Task: estimate the PBEsol on rescaled r2SCAN geometries result for the interstitial C-C pair in cubic Mo (molybdenum) [Im-3m, cubic] (108-atom host supercell) (remark: not checked against measurements; the interaction reaches far, so further shells and periodic images may matter; only an order of magnitude, with no vibrational entropy).
Answer: log10 of the equilibrium association constant K = [XY]/([X][Y]) in dilute solution at 100 °C (pair and free-solute concentrations per host atom) 5.2 and log10 of the equilibrium association constant K = [XY]/([X][Y]) in dilute solution at 400 °C (pair and free-solute concentrations per host atom) 3.1

Q: What does ωB97M-V//ωB97X-D3(BJ) give for gaseous SnClI3 (name: chlorotriiodotin)?
A: The ΔE for cation relaxation from the neutral equilibrium structure is -0.63 eV and the ΔE for anion relaxation from the neutral equilibrium structure is -1.01 eV.

Task: estimate the RPBE on r2SCAN+rVV10 geometries result for single Cu atom on freestanding pristine monolayer WSe2 in the 1H phase (remark: not checked against measurements).
Answer: cross-layer diffusion barrier starting at the landing site 2.67 eV

Task: estimate the RPBE//rev-vdW-DF2 result for CH3CH2O adsorbed on the Ni (111) facet (remark: the same calculation in rev-vdW-DF2 missed its lab check).
Answer: formation energy w.r.t. CH4(g) + H2O(g) + H2(g) 2.03 eV

Q: What does r2SCAN ΔSCF on r2SCAN+rVV10 geometries give for a C atom (bonded to O and 2 C, and to Rh of the surface; C-O 1.37 Å, C-C 1.47 to 1.52 Å, C-surface Rh 2.12 Å) of intact adsorbed hexafluoroacetylacetone (enol) on bare Rh(111) (coverage 1.01 per nm²) (remark: its lab check passed, but had no case like this)?
A: The Fermi-referenced C 1s XPS binding energy calibrated to a single measured peak is 285.34 eV.

Task: estimate the HSE06 on r2SCAN geometries result for a Zn atom (bonded to 3 O; 3.08 Å from the defect) at an O vacancy (charge +2; the missing O was bonded to 3 In; nearest metals In at 2.4 Å, In at 2.6 Å, In at 2.9 Å, Zn at 3.1 Å and In at 4.0 Å) in a-InGaZnO4 (low density, 4.75 g/cc) (remark: such values missed their lab check; a learned potential made the glass).
Answer: ⁶⁷Zn quadrupolar coupling constant C_Q 53.0 MHz

Task: estimate the r2SCAN+rVV10 result for SF6 adsorbed on OH-terminated amorphous SiO2 (4.1 OH nm⁻²) (undissociated, 0.69 molecules/nm²) (remark: one small patch, and a learned potential made the glass; the surface is metastable, as it has a lower form).
Answer: net QTAIM charge of the adsorbate -0.02 e and E_vac(after adsorption) − E_vac(before adsorption) -0.05 eV

Q: What does a mean-field microkinetic model on RPBE//rev-vdW-DF2 (worse than guessing on published processes) give for thermal (plasma-free) ALD of Ru on Ru(0001), RuCl4 + O2 chemistry (doses: 10 Pa for 2 s then 100 Pa for 10 s, with 5 s purges) (remark: this model missed its lab check; etching; that may be false, as this functional puts deposition too far uphill; etching may be this functional's error)?
A: The net Ru GPC at 400 °C is -2.9 atoms/nm².

Q: What does r2SCAN+rVV10 give for O3(ads) on bare monoclinic-phase HfO2(-111) (undissociated, 0.76 molecules/nm²)?
A: The length of the shortest adsorbate-to-surface O-Hf bond is 2.14 angstrom and the maximum adsorption-induced O–O bond length change is 0.125 angstrom.

Q: What does DFT (r2SCAN) give for Hf-doped zinc-blende GaN (6.25% of cation sites) with 2.08% compensating cation vacancies (fully relaxed, single Ga44Hf3N48 SQS) (remark: not checked against measurements)?
A: The relative energy with respect to the wurtzite phase is 24.3 meV per formula unit.

Task: estimate the HSE06 on r2SCAN geometries result for an O atom (neighbours Zn at 1.92 Å (which has 3 O), Zn at 1.97 Å (4 O), Zn at 2.13 Å (4 O), Zn at 2.18 Å (5 O); 2.4 Å from the defect) at an O vacancy (charge +1; the missing O was bonded to 1 Ga and 2 Zn; nearest metals Ga at 1.8 Å, Zn at 1.8 Å, Zn at 1.8 Å, Zn at 3.1 Å and Zn at 3.4 Å) in amorphous Ga-Zn-O with Ga:Zn = 1:5 (remark: a learned potential made the glass; this form is never the stable one in HSE06).
Answer: s-like net spin within the atom's PAW radius 0.006 electrons and p spin population ρp inside the atom's PAW sphere 0.049 electrons

Q: What does PBEsol + transition-state theory with r2SCAN vibrations give for the Zr adatom on Al-terminated L12 Al3Zr(110) (ideal surface with the energetically preferred termination) (remark: the same calculation in r2SCAN missed its lab check on pure metals' adatoms)?
A: The lg D_defect (D in cm²/s, 300 °C, along [001]) is -11.1, the common logarithm of the surface mass-transport product δD (cm³/s) for diffusion along [001] in stoichiometric material at 100 °C is -39.4, the common logarithm of the surface mass-transport product δD (cm³/s) for diffusion along [001] in stoichiometric material at 300 °C is -28.9 and the common logarithm of the surface mass-transport product δD (cm³/s) for diffusion along [001] in stoichiometric material at 400 °C is -26.0.

Q: What does r2SCAN-D4//ωB97X-D3(BJ) give for gaseous IrOI (name: iodooxoiridium) (remark: a ground state's spin is unsure)?
A: The E(triplet) − E(singlet) is 0.03 eV.

Q: What does DFT-PBEsol give for Si [Fd-3m] (in shear on (001) along [100], other stresses relaxed)?
A: The Cauchy shear stress τ under 21% shear deformation is 11.0 GPa and the Cauchy shear stress τ under 22.3% shear deformation is 11.0 GPa.

Task: estimate the rev-vdW-DF2 result for the reaction SiCl3N(CH3)2* → SiCl2N(CH3)2* + Cl* on Si-terminated tetragonal MoSi2(112) (remark: not checked against measurements).
Answer: reaction energy E_rxn, non-interacting separate adsorbates -1.41 eV

Task: estimate the rev-vdW-DF2 result for AlH3(NMe3) adsorbed on bare Cu(111) (coverage 1.14 per nm², reacted: split into AlC3H11N (on Cu) and H (on Cu), 1 Al-H bond opened) (remark: the same calculation in r2SCAN+rVV10 missed its lab check; other products may be lower).
Answer: energy change on reactive adsorption of the gas-phase molecule (negative if exothermic) -1.55 eV